First-principles data

[rev-vdW-DF2] Si/Ti-terminated Ti5Si3(0001) with B at the transition state for inward diffusion, 2.1 × 10¹⁴ B atoms/cm², between the preferred subsurface site in the top 2.15 Å and the preferred site 2.15–4.3 Å deep: largest host-lattice atomic displacement u_max = 0.25 angstrom, deformation energy E_def of the host lattice = 0.65 eV
[optB88-vdW on rev-vdW-DF2 geometries] bare rutile TiO2(110), ordered monolayer of the carboxylic acid C7HF5O2 (R-COOH → RCOO* + H*, R = pentafluorophenyl, H* on a surface anion), 2.61 molecules per nm², 1 per cell (remark: this kind of calculation missed its lab check; sensitive to the slab's thickness; such changes were mostly too negative): work function change upon coating (vacuum level shift, no band bending) = -0.63 eV
[PBEsol ΔSCF on HSE06 geometries] amorphous HfO2 film on amorphous Al2O3, O atom (bonded to 1 H at 0.97 Å, 1 Al at 1.80 Å and 1 Hf at 2.15 Å; bonded to the added H; 0.5 Å into the amorphous HfO2 from the interface) at an O vacancy with added H (charge +3; 1.2 Å into the amorphous HfO2 from the interface) in a stack (remark: atoms' shifts narrowly missed their lab check; one small model of the interface; includes a wider rearrangement of the stack; atoms move off their sites; the passivant doesn't stay bonded at the defect): EB − ⟨EB⟩ for O 1s (average taken inside the amorphous HfO2 without the defect) = 2.02 eV, oxygen 1s chemical shift excluding final-state screening, referred to the average photoemission line inside the amorphous HfO2 film without the defect = 0.91 eV, O 1s final-state shift, referenced to the mean peak position in the interior of the pristine amorphous HfO2 = 1.11 eV
[r²SCAN+rVV10] distorted cubic TaN(100) without adsorbates, C atom (bonded to 2 H, N and C; one of 4 alike) of intact adsorbed SiH2(NEt2)2, adsorbed at a surface density of 0.65 × 10¹⁴ per cm² (remark: the thin slab distorts; the surface is metastable, as it has a lower form): shortest C-H bond distance = 1.09 angstrom, longest C–H bond length = 1.10 angstrom, C-N bond distance = 1.50 angstrom, bonded C–C distance = 1.52 angstrom, height h above the top non-H atom of the adsorbate-free slab = 2.6 angstrom